Calculations on an In atom (bonded to 5 O; to 4 O without the defect; 3.14 Å from the defect) at an O vacancy with one H 2.3 Å away (charge -1; as H on metal; the missing O was bonded to 3 In; the metals nearest to the vacant site are In at 1.5 Å, In at 1.9 Å, In at 2.3 Å, In at 3.1 Å and In at 3.5 Å) in amorphous In-Ga-Zn oxide (In:Ga:Zn = 10:1:1) with LAK on r²SCAN geometries (remark: such values missed their lab check, which had only other elements; a learned potential made the glass; it may ionize in a larger cell; metals trap two of the electrons, and in HSE06 such forms are almost never as stable as charge +1) yield a ¹¹⁵In C_Q of 255 MHz. With HSE06 on r²SCAN geometries, we obtain for an In atom (bonded to 5 O; to 6 O without the defect; 2.27 Å from the defect) at an O vacancy (charge 0; the missing O was bonded to 4 In; nearest metals In at 1.9 Å, In at 2.2 Å, In at 2.3 Å, In at 2.7 Å and In at 3.9 Å) in amorphous indium gallium zinc oxide with an atomic ratio of In:Ga:Zn = 4:1:1 (remark: such values missed their lab check, which had only other elements; a learned potential made the glass) a ¹¹⁵In C_Q of 356 MHz.